Computed values

| compound | system | theory | remark | core-level Ir 4f7/2 binding energy (from the Fermi level, calibrated to one measured line) [eV] | core-level Ir 4f7/2 binding-energy shift (relative to the substrate's own line) [eV] | initial-state part of the Ir 4f7/2 shift (relative to the substrate's own line) [eV] | final-state (screening) part of the Ir 4f7/2 shift (relative to the substrate's own line) [eV] |
|---|---|---|---|---|---|---|---|
| (2×2) phase of fcc-site O on Ir(111) at 1/4 ML coverage | surface Ir atom (bonded to O and 9 Ir, and to Cl of the adsorbate; 1.2 Å below the adsorbate-free surface's top heavy atom) beside reacted SOCl2 (split into ClOS (on Ir and O) and Cl (on Ir)), areal coverage of 0.98 per square nanometer | r2SCAN ΔSCF on r2SCAN+rVV10 geometries | other products may be lower | 60.69 | -0.12 | -0.08 | -0.04 |